formula, space group, system, theory, remark, result
TiPd2Sb, P4/mmm, "As substituting for Sb, 1 in 8", r2SCAN+SOC, -, density of states within about 0.4 eV of the Fermi level 0.671 states/eV per atom
NbW₃S₃Se₅, No. 6, "P_{S} (site 2 of 3), 1 in 6", r2SCAN+rVV10, -, density of states within about 0.4 eV of the Fermi level 0.361 states/eV per atom
tungsten diarsenide (WAs₂), No. 12, "neutral As_{W}, 36-atom cell", r²SCAN, -, density of states within about 0.4 eV of the Fermi level 0.356 states/eV per atom
La₃Cu₂BiO₈, No. 99, "Au_{Cu} (site 1 of 2), 1 in 4", r²SCAN, -, density of states within about 0.4 eV of the Fermi level 0.106 states/eV per atom; net spin moment of the cell 0.395 μB; largest spin moment on one atom 0.138 μB
VMo₄Si₁₀, No. 139, "Sb_{Si} (site 5 of 5), 5% Sb", r²SCAN, -, density of states within about 0.4 eV of the Fermi level 0.169 states/eV per atom
BaGe3, I4/mmm, -, SG4, -, density of states within about 0.4 eV of the Fermi level 0.404 states/eV per atom
MgCo₄Ga₃, No. 166, -, HSE12, -, density of states within about 0.4 eV of the Fermi level 0.174 states/eV per atom
Zr₃CuAl₃Si₂, No. 157, -, WC, "doubtful: the average over energy may be far from the value at the Fermi level itself, and can even change the other way", density of states within about 0.4 eV of the Fermi level 0.402 states/eV per atom
Mg4Rh2AuCu, R-3m, "Sn substituting for Mg (14-fold site), 1 in 16", r²SCAN, -, density of states within about 0.4 eV of the Fermi level 0.382 states/eV per atom
Ni₅Si, No. 12, -, r²SCAN, -, density of states within about 0.4 eV of the Fermi level 0.925 states/eV per atom; spin polarisation near the Fermi level -44.58 %; largest spin moment on one atom 0.420 μB
CuIn₂Bi₂, No. 15, "neutral In_{Bi}, 30-atom cell", GGA-PBEsol, -, density of states within about 0.4 eV of the Fermi level 0.405 states/eV per atom
Ca₂Zn₃Ga₄Al, No. 115, "neutral Va_{Zn} (8-fold site), 30-atom cell", r²SCAN, -, density of states within about 0.4 eV of the Fermi level 0.312 states/eV per atom